HSE06 on r²SCAN geometries gives an O atom (bonded to 1 In, 1 Ga and 1 Zn; 2.71 Å from the defect) at interstitial H (charge -1; as H on metal; nearest metals Ga at 1.6 Å, Zn at 1.9 Å, Zn at 3.1 Å, In at 3.2 Å and In at 3.3 Å) in amorphous oxide with a metal composition of In:Ga:Zn = 2:1:3 (remark: such values missed their lab check; a learned potential made the glass; usually not the lowest form at this charge; includes a lasting rearrangement of the glass) a quadrupole coupling C_Q of ¹⁷O of 3.25 MHz.